Simulation summary

crystal & symmetry & case & theory & remark & IP [eV] \\
\hline
GaB2P3 (100) & Imm2 & 6.7 Å slab & PBEsol & - & 5.47 \\
BaNiGe & Pnma & (010) surface, 4.2 Å film & PBEsol & - & 2.48 \\
Ca2PbBr6 & P-31m & (10-10) surface, 12.6 Å film & PBEsol & - & 6.41 \\
In5S7 (110) & C2/m & 7.2 Å slab & HSE06 & - & 5.20 \\
RhRb2F6 (11-20) & P-3m1 & 8.8 Å slab & HSE06 & - & 7.55 \\
Cd2Cu2Ba2S5 (100) & C2/m & 19.9 Å slab & PBEsol & - & 3.78 \\
Zr3Sr2O8 (110) & C2/m & 16.9 Å slab & BEEF-vdW & - & 5.85 \\
In2Ga2N3As & Cm & (010) surface, 3.4 Å film & r2SCAN & - & 5.58 \\
ZnCa5O6 (010) & C2/m & 14.9 Å slab & LDA & - & 3.79 \\
BaSe2S & P-421m & (100) surface, 7.1 Å film & PBEsol & - & 5.18 \\
KZnSb & P-6m2 & (11-20) surface, 9.0 Å film & LDA & - & 3.75 \\
K2LiGaAs2 & Cmce & (110) surface, 9.6 Å film & HISS & - & 3.65 \\
CaY2As2 & P4/mbm & (100) surface, 7.8 Å film & r2SCAN+D3(BJ) & - & 3.38 \\
In4Ga2Te3Se3 & Cm & sheet, 2 layers & r2SCAN+rVV10 & doubtful & 5.24 \\
CdGa4Bi4S & R3m & (010) surface, 6.6 Å film & HSE06 & - & 4.65 \\
chlorothiodithiazyl chloride (N2S3Cl2) & P21 & two-dimensional structure, 3 layers thick & HSE03 & doubtful & 6.31 \\